DFT results

[r2SCAN] trigonal BaS₂O₆F₂ in P3̄m1: calculated min. direct gap = 5.97 eV